Computed values

We ran r2SCAN+rVV10//rev-vdW-DF2 on the reaction Al(C2H5)2(dmap)* → Al(C2H5)(dmap)* + C2H5* on Al-terminated θ-CuAl2(001) (dmap: 1-dimethylamino-2-propoxide) (remark: this method puts whole depositions too far uphill) and found that its reaction energy (each species adsorbed separately) is -0.06 eV.
When the reaction EtOH → C2H5O* + H* (by C-H scission; EtOH = ethanol) on pristine Mo(110) (1.12 nm² cell) is calculated with r2SCAN+rVV10 (remark: not checked against measurements), the reaction energy (from the separated reactants to the adsorbed products) is -1.66 eV.
When Ru(10-15): cyclo[CCHCHCHCHCH]* → cyclo[CCCHCHCHCH]* + H* is calculated with r2SCAN+rVV10//rev-vdW-DF2 (remark: not checked against measurements), the reaction energy (each species adsorbed separately) is 0.12 eV.
We ran rev-vdW-DF2//r2SCAN+rVV10 on the reaction Mo(NMe2)4 → Mo(NMe2)3* + NMe2* (Mo(NMe2)4 = tetrakis(dimethylamido)molybdenum) on bare Co(0001) (0.84 nm² cell) (remark: not checked against measurements) and found that its reaction energy (from the separated reactants to the adsorbed products) is -2.57 eV.
When the reaction [C5H7O2]* + MoOCl4 → Cl* + [C5H7O2]MoOCl3* at a full inhibitor layer of acetylacetone (enol) (bound by Hacac + OH* → C5H7O2* + H2O; 3.6 per nm²) on OH-terminated amorphous Al2O3 (7.2 OH nm⁻²) (1.11 nm² cell) is calculated with rev-vdW-DF2//r2SCAN+rVV10 (remark: not checked against measurements; a product has no bond to the surface, and might desorb; one patch of a glass that a learned potential made; the slab has a lower form), the reaction energy (from the separated reactants to the adsorbed products) is -1.11 eV.
When the reaction Zn(acac)* → Zn* + acac* on Cu(111) (acac: acetylacetonate) is calculated with optB88-vdW//rev-vdW-DF2 (remark: this method puts whole depositions too far uphill), the reaction energy (each species adsorbed separately) is 0.77 eV.
When Ir(211): cyclo[CH(CH3)CH2CH2CH2CH2]* → cyclo[C(CH3)CH2CH2CH2CH2]* + H* is calculated with rev-vdW-DF2 (remark: not checked against measurements), the reaction energy (each species adsorbed separately) is -0.68 eV.
When the reaction NbCp(CO)* → Nb(CO)* + (Cp)* on Si-terminated NbSi2(10-12) is calculated with RPBE//rev-vdW-DF2 (remark: this method puts whole depositions too far uphill; the surface itself rearranges), the reaction energy (each species adsorbed separately) is 1.26 eV.
When the CH3OH* → CH3O* + H* step on the Al-terminated γ-TiAl(110) slab is calculated with RPBE//rev-vdW-DF2 (remark: not checked against measurements), the reaction energy (each species adsorbed separately) is -0.93 eV.
When the reaction N-H* + SiMe3(NMe2) → N-SiMe3* + HNMe2 (SiMe3(NMe2) = (dimethylamino)trimethylsilane) on TiN(111), with a full layer of NH in the places of the next N (0.93 nm² cell) is calculated with rev-vdW-DF2//r2SCAN+rVV10 (remark: not checked against measurements), the reaction energy (from the separated reactants to the adsorbed products) is -0.69 eV, the reaction energy (from the separated reactants to the separated products) is -0.27 eV and the desorption energy of the gaseous product is 0.42 eV.
We ran r2SCAN+rVV10//rev-vdW-DF2 on the dissociation of adsorbed SiH3SiH2SiH2 into adsorbed SiH3SiH2 and SiH2 on Si-terminated hexagonal MoSi2(10-11) (remark: not checked against measurements; a bond is so stretched that an adsorbate may be little more than its pieces) and found that its reaction energy (each species adsorbed separately) is -0.73 eV.
We ran RPBE//r2SCAN+rVV10 on the etch step HF(g) → F (on 1 Zn) + H (on 1 O) (HF splitting its H-F bond, starting over Zn and O) on adsorbate-free wurtzite-type ZnO(10-10) (1.34 nm² cell) (remark: not checked against measurements) and found that its reaction energy (from the separated reactants to the product) is -1.10 eV.
When the reaction O-H* + MoCl5 → O-MoCl4* + HCl at a full inhibitor layer of methanesulfonic acid (bound by MeSO3H + OH* → CH3SO3* + H2O; 3.4 per nm²), less one molecule per cell, on OH-terminated amorphous SiO2 (4.1 OH nm⁻²) (1.45 nm² cell) is calculated with optB88-vdW//r2SCAN+rVV10 (remark: not checked against measurements; one patch of a glass that a learned potential made; the slab has a lower form), the reaction energy (from the separated reactants to the adsorbed products) is 0.47 eV.
When *CH3CH decomposition to *CH3 + *CH over the Si-terminated (021) facet of ZrSi2 (lattice constants c < a < b) is calculated with rev-vdW-DF2 (remark: not checked against measurements), the reaction energy (each species adsorbed separately) is -0.85 eV.
When the reaction O-H* + MoO2(acac)2 → O-MoO2(acac)* + Hacac (MoO2(acac)2 = bis(acetylacetonato)dioxomolybdenum) on amorphous MoO3 with 4.1 OH per nm² (a model of molybdenum's native oxide) (1.46 nm² cell) is calculated with HSE06-D3(BJ)//r2SCAN+rVV10 (remark: not checked against measurements; a structure isn't fully relaxed; one patch of a glass that a learned potential made), the reaction energy (from the separated reactants to the separated products) is -0.46 eV and the desorption energy of the gaseous product is 0.71 eV.
We ran optB88-vdW//rev-vdW-DF2 on the reaction CHOH* → HCO* + H* on Rh(211) (remark: not checked against measurements) and found that its reaction energy (each species adsorbed separately) is -0.22 eV.
We ran r2SCAN+rVV10//rev-vdW-DF2 on the surface reaction CHCCH_ads → CHC_ads + CH_ads on RuAl(100), Al termination (remark: not checked against measurements) and found that its reaction energy (each species adsorbed separately) is 1.03 eV.
When the reaction Ti-O + H2 → Ti-H + H-O of one molecule with one Ti-O bond in amorphous TiO2 network (at one 1.92 Å bond picked as typical, with the attacked Ti bonded to 6 O, and the leaving O to 3 Ti at angles of 102° and 160° to the bond) is calculated with rev-vdW-DF2 on r2SCAN+rVV10 geometries (remark: the same calculation in r2SCAN+rVV10 missed its lab check on reaction energies; a learned potential made the glass; other bonds change too; the search is unsure in glasses with a metal; reducing the cations instead may be far more favourable; the attacked bond doesn't fully break), the reaction energy (from the free gas and the empty glass, negative if favourable) is 1.65 eV.
When the reaction AlH2Cl* → AlHCl* + H* on Al/Co-terminated CoAl(110) is calculated with RPBE//rev-vdW-DF2 (remark: this method puts whole depositions too far uphill), the reaction energy (each species adsorbed separately) is -0.19 eV.
We ran r2SCAN+rVV10 on the reaction O-H* + RuCp2 → O-Ru(C5H5)* + CpH (RuCp2 = bis(cyclopentadienyl)ruthenium) on β-Si3N4(0001) with 6.0 OH/nm² and 6.0 NH/nm² (1.50 nm² cell) (remark: not checked against measurements; the slab has a lower form) and found that its reaction energy (from the separated reactants to the adsorbed products) is 0.48 eV, its reaction energy (from the separated reactants to the separated products) is 2.13 eV and its desorption energy of the gaseous product is 1.65 eV.
We ran HSE06-D3(BJ)//r2SCAN+rVV10 on the reaction O-H* + MoO2Cl2 → O-MoO2Cl* + HCl at a full inhibitor layer of ethanol (bound by EtOH + OH* → C2H5O* + H2O; 5.9 per nm²) on amorphous HfO2 with 6.7 OH per nm² (1.19 nm² cell) (remark: not checked against measurements; a surface atom is drawn up, over an unknown barrier; one patch of a glass that a learned potential made; the separated products may be too high) and found that its reaction energy (from the separated reactants to the separated products) is 0.58 eV.
When the dissociation of adsorbed cyclo[C(CH2CH3)(SiI)CHCHCHCH] into adsorbed EtCp and SiI on the Si-terminated (111) surface of NiSi2 is calculated with optB88-vdW//rev-vdW-DF2 (remark: not checked against measurements), the reaction energy (each species adsorbed separately) is 0.09 eV.
We ran r2SCAN+rVV10//rev-vdW-DF2 on cleavage of hydrogen from surface-bound CH3, with CH2 and H both staying adsorbed, on CoSi2(111) terminated by silicon (remark: not checked against measurements) and found that its reaction energy (each species adsorbed separately) is 0.25 eV.
When the reaction Me-amd* + O* → CH3NC(CH3)NCH2* + OH* on Ni(111) (Me-amd: N,N'-dimethylacetamidinate) is calculated with rev-vdW-DF2 (remark: not checked against measurements), the reaction energy (each species adsorbed separately) is 0.03 eV.